formula, symmetry, system, theory, remark, "relaxation volume (charge +2, Fermi level at the valence band top) [Å³]", "relaxation volume (charge +2, Fermi level at the conduction band bottom) [Å³]", "slope of the formation energy with tensile biaxial strain in the (001) plane (charge +2, Fermi level at the valence band top) [meV/%]", "slope of the formation energy with tensile strain under uniaxial stress along [100] (charge +2, Fermi level at the valence band top) [meV/%]"
rutile SnO2, P4_2/mnm, "oxygen divacancy (VO–VO), global-minimum configuration found for each charge state", HSE06, not checked against measurements, 2.4, 20.0, -145, -30